Calculated properties

AsO$_{8}$SbTa$_{2}$ (P1); MACE-MPA-0 (machine-learned potential); Hill-averaged shear modulus G$_{H}$ 44.52 GPa; Young's modulus E in the Hill approximation 112.0 GPa; frequency of the highest optical mode at Γ in the computed cell 772.7 1/cm; enthalpy of mixing ΔH$_{mix}$ from the Pc end members AsTaO$_{4}$ and SbTaO$_{4}$ 0.515 meV/atom; Hill-averaged Poisson ratio 0.258; polycrystalline P-wave velocity 4.447 km s⁻¹
CoMnNiPd (Pmm2); MACE-MPA-0 (machine-learned potential); Hill-averaged shear modulus G$_{H}$ 74.31 GPa; Young's modulus E in the Hill approximation 193.5 GPa; Hill-averaged Poisson ratio 0.302; polycrystalline P-wave velocity 5.403 km s⁻¹; aggregate shear-wave velocity V$_{S}$ 2.878 km s⁻¹; elastic Debye temperature θ$_{D}$ 408.1 K
BaBiSr (I4/mmm); GGA-PBEsol (remark: doubtful); Hill-averaged shear modulus G$_{H}$ 13.68 GPa; Young's modulus E in the Hill approximation 34.15 GPa; c$_{11}$ 35.42 GPa; c$_{12}$ 5.66 GPa; c$_{13}$ 17.92 GPa; c$_{33}$ 69.04 GPa
CdMg$_{2}$O$_{4}$Zn (P4mm); MACE-MPA-0 (machine-learned potential); Hill-averaged shear modulus G$_{H}$ 47.79 GPa; Young's modulus E in the Hill approximation 126.6 GPa; c$_{11}$ 267.8 GPa; c$_{12}$ 79.54 GPa; c$_{13}$ 109.6 GPa; c$_{33}$ 103.8 GPa
Cd4SnSiO8 (F-43m); GGA-PBEsol; Hill-averaged shear modulus G$_{H}$ 38.97 GPa; Young's modulus E in the Hill approximation 107.5 GPa; frequency of the highest optical mode at Γ in the computed cell 742.4 1/cm; enthalpy of mixing ΔH$_{mix}$ from the Fd$\bar{3}$m end members Cd$_{2}$SnO$_{4}$ and Cd$_{2}$SiO$_{4}$ 15.88 meV/atom; Hill-averaged Poisson ratio 0.380; polycrystalline P-wave velocity 5.488 km s⁻¹
As$_{3}$Ga$_{4}$Sb (P$\bar{4}$3m); GGA-PBEsol; Hill-averaged shear modulus G$_{H}$ 38.41 GPa; Young's modulus E in the Hill approximation 95.81 GPa; enthalpy of mixing ΔH$_{mix}$ from the F$\bar{4}$3m end members GaAs and GaSb 25.28 meV/atom; Hill-averaged Poisson ratio 0.247; theoretical Vickers hardness (H$_{v}$, empirical model) 5.800 GPa; polycrystalline P-wave velocity 4.608 km s⁻¹
zinc-blende SnC (F-43m); optB88-vdW; Hill-averaged shear modulus G$_{H}$ 90.37 GPa; Young's modulus E in the Hill approximation 214.9 GPa; c$_{11}$ 194.5 GPa; c$_{12}$ 75.50 GPa; c$_{44}$ 119.6 GPa; frequency of the highest optical mode at Γ in the computed cell 610.3 1/cm
Al$_{2}$GaInO$_{6}$ (R3); MACE-MPA-0+D3(BJ) (machine-learned potential); Hill-averaged shear modulus G$_{H}$ 104.2 GPa; Young's modulus E in the Hill approximation 266.7 GPa; c$_{11}$ 382.9 GPa; c$_{12}$ 162.8 GPa; c$_{13}$ 110.8 GPa; c$_{33}$ 302.8 GPa
F$_{6}$KRbZr (P$\bar{3}$m1); PET-MAD-S 1.6 (machine-learned potential); Hill-averaged shear modulus G$_{H}$ 16.18 GPa; Young's modulus E in the Hill approximation 41.06 GPa; c$_{11}$ 56.92 GPa; c$_{12}$ 21.07 GPa; c$_{13}$ 18.11 GPa; c$_{33}$ 41.44 GPa
MoN$_{2}$Ta (P$\bar{3}$m1); PET-MAD-S 1.6 (machine-learned potential); Hill-averaged shear modulus G$_{H}$ 183.7 GPa; Young's modulus E in the Hill approximation 454.7 GPa; c$_{11}$ 458.6 GPa; c$_{12}$ 171.2 GPa; c$_{13}$ 197.6 GPa; c$_{33}$ 568.6 GPa
CdHgSTe (R3m); GGA-PBEsol (remark: doubtful); Hill-averaged shear modulus G$_{H}$ 13.18 GPa; Young's modulus E in the Hill approximation 36.21 GPa; c$_{11}$ 67.65 GPa; c$_{12}$ 38.79 GPa; c$_{13}$ 34.01 GPa; c$_{33}$ 81.16 GPa
CoCu$_{4}$ (C2/m); EAM (force field); Hill-averaged shear modulus G$_{H}$ 53.28 GPa; Young's modulus E in the Hill approximation 140.9 GPa; Hill-averaged Poisson ratio 0.322
In4GaTe5 (C2/m); MACE-MPA-0 (machine-learned potential); Hill-averaged shear modulus G$_{H}$ 16.46 GPa; Young's modulus E in the Hill approximation 42.98 GPa; Hill-averaged Poisson ratio 0.306; polycrystalline P-wave velocity 3.020 km s⁻¹; aggregate shear-wave velocity V$_{S}$ 1.597 km s⁻¹; elastic Debye temperature θ$_{D}$ 171.0 K
S$_{2}$Te$_{3}$Zn$_{5}$ (R3m); Stillinger-Weber (force field); Hill-averaged shear modulus G$_{H}$ 34.05 GPa; Young's modulus E in the Hill approximation 90.53 GPa; c$_{11}$ 160.6 GPa; c$_{12}$ 78.60 GPa; c$_{13}$ 54.59 GPa; c$_{33}$ 116.8 GPa
Na$_{2}$Pt$_{4}$S$_{3}$Se$_{3}$ (Cm); MACE-MPA-0 (machine-learned potential); Hill-averaged shear modulus G$_{H}$ 10.45 GPa; Young's modulus E in the Hill approximation 28.36 GPa; frequency of the highest optical mode at Γ in the computed cell 315.1 1/cm
S$_{2}$TeZn$_{3}$ (R3); SevenNet-0 (machine-learned potential); Hill-averaged shear modulus G$_{H}$ 18.74 GPa; Young's modulus E in the Hill approximation 50.60 GPa; c$_{11}$ 82.80 GPa; c$_{12}$ 47.14 GPa; c$_{13}$ 38.76 GPa; c$_{33}$ 92.45 GPa